Formula, Symmetry, Case, Method, Result
Zr-Ti-Re compound ZrTiRe4, #186, -, r²SCAN, density of states within about 0.4 eV of the Fermi level 0.954 states/eV per atom; energy of mixing from ZrRe2 and TiRe2 in the P63/mmc structure 5.033 meV/atom
Ag-In-Sn compound Ag9In2Sn, #164, "mercury dopant on an indium site, Hg doping level: 16.7%", GGA-PBEsol, density of states within about 0.4 eV of the Fermi level 0.291 states/eV per atom
lanthanum titanium silicide (LaTi3Si4), #6, "neutral silicon vacancy (site 3 of 4), 32-atom supercell", GGA-PBEsol, density of states within about 0.4 eV of the Fermi level 0.701 states/eV per atom
Cu3Au5, I4/mmm, "neutral Au-on-Cu antisite (next to 8 Au and 4 Cu), 32-atom cell", GGA-PBEsol, density of states within about 0.4 eV of the Fermi level 0.286 states/eV per atom
TaSi4C5, P3m1, "neutral Si interstitial, 40-atom cell", GFN1-xTB (tight binding), density of states within about 0.4 eV of the Fermi level 0.284 states/eV per atom
Ge2SiC, #8, "neutral carbon vacancy (site 1 of 2), 32-atom supercell", optB88-vdW, density of states within about 0.4 eV of the Fermi level 0.183 states/eV per atom
Co-Al compound CoAl3, #123, "neutral aluminum vacancy (13-fold site), 32-atom supercell", WC, density of states within about 0.4 eV of the Fermi level 0.511 states/eV per atom
In2NAs, P3m1, "C substituting for N, 1 in 9", GGA-PBEsol, density of states within about 0.4 eV of the Fermi level 0.174 states/eV per atom
scandium cobalt boride (ScCo3B2), #191, "carbon dopant on a boron site, C doping level: 16.7%", AM05, density of states within about 0.4 eV of the Fermi level 0.545 states/eV per atom
W3MoSi8, P2/m, "neutral W vacancy (site 1 of 2), 24-atom cell", r²SCAN, density of states within about 0.4 eV of the Fermi level 0.131 states/eV per atom
Ru2Al3, I4/mmm, "Hg substituting for Al (next to 6 Al and 8 Ru), 1 in 15", WC, density of states within about 0.4 eV of the Fermi level 0.320 states/eV per atom
TiSn3S4Te3Se, #8, -, LDA, density of states within about 0.4 eV of the Fermi level 0.345 states/eV per atom; energy of mixing from TiSn3S4Te4 and TiSn3S4Se4 in the R3m structure -7.300 meV/atom